Simulation summary

Formula & System & Theory & Remark & Smallest pseudocubic lattice constant [angstrom] & b$_{pc}$ (a$_{pc}$ ≤ b$_{pc}$ ≤ c$_{pc}$) [angstrom] & Longest edge of the pseudocubic cell [angstrom] \\
\hline
P21/c ZrO$_{2}$ with 6.25% of the cations replaced by Pb, charge-balanced by O vacancies at 3.12% site concentration & stress-free, one quasi-random Zr30Pb2O62 cell & HSE06 hybrid DFT & not checked against measurements & 5.153 & 5.202 & 5.350 \\
Co-doped orthorhombic Pbcn HfO$_{2}$ with 9.38% of cation sites doped and charge-compensating O vacancies on 4.69% of O sites & stress-free, one quasi-random Hf29Co3O61 cell & r2SCAN meta-GGA & not checked against measurements & 4.896 & 5.229 & 5.730 \\
tetragonal (P42/nmc) ZrO2 with N on 3.12% of the anion sites and compensating vacancies on 1.56% of the O sites & clamped to the polar phase's (111) plane at +2% biaxial strain, in its own lowest orientation, Zr32O61N2 cell & DFT-LDA & not checked against measurements; the tetragonal cell is distorted, and is tetragonal only on average & 5.076 & 5.084 & 5.156 \\
O-deficient t-Hf$_{0.5}$Zr$_{0.5}$O$_{2}$ (P42/nmc) with 4.69% of O sites vacant and uncompensated & stress-free, one quasi-random Hf16Zr16O61 cell & HSE06 hybrid DFT & not checked against measurements & 5.057 & 5.059 & 5.177 \\
(Ga, Ta)-codoped t-ZrO$_{2}$ (P42/nmc) with dopants on 3.12% and 3.12% of cation sites, respectively & stress-free, one quasi-random Zr30GaTaO64 cell & GGA-PBEsol & not checked against measurements & 5.061 & 5.063 & 5.184 \\
P21/c-phase HfO$_{2}$ with 3.12% of the cation sites taken by Sc and 1.56% of the anion sites taken by F & stress-free, one quasi-random Hf31ScO63F cell & r2SCAN meta-GGA & not checked against measurements & 5.116 & 5.179 & 5.296 \\
N-doped antipolar Pbca HfO$_{2}$ (3.12% of anion sites) with charge-compensating vacancies on 1.56% of the O sites & stress-free, Hf32O61N2 cell & GGA-PBEsol & not checked against measurements & 4.996 & 5.065 & 5.215 \\
Ce-doped tetragonal Hf$_{0.5}$Zr$_{0.5}$O$_{2}$ (P42/nmc) with 6.25% of the cation sites substituted & stress-free, one quasi-random Hf15Zr15Ce2O64 cell & r2SCAN+rVV10 & - & 5.085 & 5.090 & 5.205 \\
orthorhombic antipolar Hf$_{0.5}$Zr$_{0.5}$O$_{2}$ (space group No. 61, Pbca) containing calcium on 3.12% of its cation sites and charge-balancing oxygen vacancies on 1.56% of its O sites & clamped to the polar phase's (001) plane at -3% biaxial strain, in its own lowest orientation, one quasi-random Zr16Hf15CaO63 cell & r2SCAN+rVV10 & not checked against measurements & 4.894 & 5.095 & 5.295 \\
tetragonal Hf$_{0.5}$Zr$_{0.5}$O$_{2}$ (P42/nmc) & clamped to the polar phase's (011) plane at -2% biaxial strain, in its own lowest orientation, one quasi-random Hf16Zr16O64 cell & GGA-PBEsol & not checked against measurements & 5.040 & 5.040 & 5.137 \\
tetragonal (P42/nmc) HfO$_{2}$ co-doped with Al on 3.12% and Gd on 3.12% of the cation sites, with compensating vacancies on 1.56% of the O sites & stress-free, one quasi-random Hf30AlGdO63 cell & r2SCAN meta-GGA & not checked against measurements; the tetragonal cell is distorted, and is tetragonal only on average & 5.078 & 5.092 & 5.220 \\
P42/nmc tetragonal HfO$_{2}$, Fe on 12.5% of cation sites, compensating O vacancies on 3.12% of O sites & stress-free, one quasi-random Hf28Fe4O62 cell & DFT-LDA & not checked against measurements; the tetragonal cell is distorted, and is tetragonal only on average & 4.994 & 5.029 & 5.063 \\
Ce-doped polar orthorhombic ZrO$_{2}$ (Pca2₁) with Ce on 6.25% of cation sites & clamped to the polar phase's (001) plane at +1% biaxial strain, in its own lowest orientation, one quasi-random Zr30Ce2O64 cell & GGA-PBEsol & not checked against measurements & 5.047 & 5.128 & 5.326 \\
P21/c-phase ZrO$_{2}$ with 12.5% of the cation sites taken by Y and 6.25% of the anion sites taken by F & stress-free, one quasi-random Zr28Y4O60F4 cell & DFT-LDA & not checked against measurements & 5.146 & 5.194 & 5.288 \\
tetragonal (P42/nmc) ZrO2 with Sr on 6.25% of the cation sites and compensating vacancies on 3.12% of the O sites & stress-free, one quasi-random Zr30Sr2O62 cell & DFT-LDA & not checked against measurements & 5.057 & 5.074 & 5.102 \\
Dy-doped orthorhombic Pbcn HfO$_{2}$ with 6.25% of cation sites doped and charge-compensating O vacancies on 1.56% of O sites & stress-free, one quasi-random Hf30Dy2O63 cell & GGA-PBEsol & not checked against measurements & 4.956 & 5.201 & 5.662 \\
tetragonal HfO$_{2}$ (P42/nmc) & clamped to the polar phase's (001) plane at -3% biaxial strain, in its own lowest orientation & r2SCAN+rVV10 & not checked against measurements & 4.868 & 5.074 & 5.224 \\
antipolar orthorhombic (Pbca) HfO2 with Al on 6.25% of the cation sites and compensating vacancies on 1.56% of the O sites, with the dopants filling adjacent cation planes in turn, normal to the polar phase's b axis & stress-free, Hf30Al2O63 cell & DFT-LDA & not checked against measurements & 4.940 & 4.974 & 5.152 \\
tetragonal (P42/nmc) Hf0.5Zr0.5O2 with La on 6.25% of the cation sites and Ta on 6.25% of the cation sites & stress-free, one quasi-random Hf14Zr14La2Ta2O64 cell & r2SCAN meta-GGA & not checked against measurements & 5.111 & 5.125 & 5.237 \\
polar Pca2₁ phase of Hf$_{0.5}$Zr$_{0.5}$O$_{2}$ with 6.25 cat.% Sc and compensating vacancies on 1.56% of O sites & clamped to the polar phase's (111) plane at -2% biaxial strain, in its own lowest orientation, one quasi-random Hf15Zr15Sc2O63 cell & DFT-LDA & not checked against measurements & 4.966 & 4.996 & 5.139 \\
P42/nmc tetragonal ZrO$_{2}$, Al on 6.25% of cation sites, compensating O vacancies on 1.56% of O sites & stress-free, one quasi-random Zr30Al2O63 cell & r2SCAN+rVV10 & not checked against measurements & 5.064 & 5.065 & 5.192 \\
titanium-doped Hf$_{0.5}$Zr$_{0.5}$O$_{2}$, monoclinic P21/c polymorph, 6.25% cation-site doping & clamped to the polar phase's (001) plane at -2% biaxial strain, in its own lowest orientation, one quasi-random Hf15Zr15Ti2O64 cell & GGA-PBEsol & not checked against measurements & 4.914 & 5.129 & 5.339 \\
orthorhombic antipolar HfO$_{2}$ (space group No. 61, Pbca) containing magnesium on 3.12% of its cation sites and charge-balancing oxygen vacancies on 1.56% of its O sites & clamped to the polar phase's (111) plane at -3% biaxial strain, in its own lowest orientation, one quasi-random Hf31MgO63 cell & r2SCAN+rVV10 & not checked against measurements & 4.945 & 5.009 & 5.157 \\
tetragonal ZrO$_{2}$ (P42/nmc) & clamped to the polar phase's (111) plane at -3% biaxial strain, in its own lowest orientation & r2SCAN+rVV10 & not checked against measurements; the tetragonal cell is distorted, and is tetragonal only on average & 5.129 & 5.149 & 5.345 \\
tetragonal (P42/nmc) HfO2 with Sr on 9.38% of the cation sites and compensating vacancies on 4.69% of the O sites & stress-free, one quasi-random Hf29Sr3O61 cell & DFT-LDA & not checked against measurements; the tetragonal cell is distorted, and is tetragonal only on average & 5.053 & 5.078 & 5.101 \\
P21/c-phase Hf$_{0.5}$Zr$_{0.5}$O$_{2}$ with 3.12% of the cation sites taken by Y and 1.56% of the anion sites taken by H & stress-free, one quasi-random Zr16Hf15YO63H cell & r2SCAN meta-GGA & not checked against measurements & 5.145 & 5.204 & 5.323 \\
antipolar orthorhombic (Pbca) Hf0.5Zr0.5O2 with Si on 6.25% of the cation sites & clamped to the polar phase's (001) plane at +3% biaxial strain, in its own lowest orientation, one quasi-random Hf15Zr15Si2O64 cell & r2SCAN+rVV10 & not checked against measurements & 4.875 & 5.173 & 5.453 \\
niobium-doped tetragonal Hf$_{0.5}$Zr$_{0.5}$O$_{2}$ (P42/nmc), 12.5% of cation sites occupied by Nb, with compensating vacancies on 3.12% of cation sites & stress-free, one quasi-random Zr14Hf13Nb4O64 cell & r2SCAN+rVV10 & not checked against measurements; the tetragonal cell is distorted, and is tetragonal only on average & 5.052 & 5.066 & 5.200 \\
P42/nmc tetragonal ZrO$_{2}$, Sr on 6.25% of cation sites, compensating O vacancies on 3.12% of O sites & clamped to the polar phase's (111) plane at 0% biaxial strain, in its own lowest orientation, one quasi-random Zr30Sr2O62 cell & r2SCAN+rVV10 & not checked against measurements & 5.102 & 5.133 & 5.202 \\
polar Pca2₁ phase of Hf$_{0.5}$Zr$_{0.5}$O$_{2}$ with 6.25 cat.% Al and compensating vacancies on 1.56% of O sites & clamped to the polar phase's (001) plane at +3% biaxial strain, in its own lowest orientation, one quasi-random Hf15Zr15Al2O63 cell & GGA-PBEsol & not checked against measurements & 4.927 & 5.165 & 5.387 \\
P42/nmc tetragonal ZrO$_{2}$, Sc on 6.25% of cation sites, compensating O vacancies on 1.56% of O sites & clamped to the polar phase's (001) plane at -1% biaxial strain, in its own lowest orientation, one quasi-random Zr30Sc2O63 cell & r2SCAN meta-GGA & not checked against measurements & 5.020 & 5.107 & 5.223 \\
Ca-doped orthorhombic Pbcn HfO$_{2}$ with 3.12% of cation sites doped and charge-compensating O vacancies on 1.56% of O sites & stress-free, one quasi-random Hf31CaO63 cell & GGA-PBEsol & not checked against measurements & 4.923 & 5.207 & 5.693 \\